Simulation summary

With PBEsol on rescaled r2SCAN geometries, we obtain for mode I cleavage on (110) in O2Ru in P4_2/mnm, No. 136 (rutile-type, interlayer spacing 0.70 Å at the cleavage plane, O as the top layer of each surface) (remark: not checked against measurements; alternating moments, which are left out, would lower it) an unrelaxed work of separation (both surfaces combined) of 3.13 J/m2 and a maximum traction under rigid separation (estimated at the r2SCAN peak-traction opening) of 30.9 GPa.